Simulation summary

Calculations on OsZnF₆ [P3] with SOGGA yield a computed bandgap of 0.0 eV.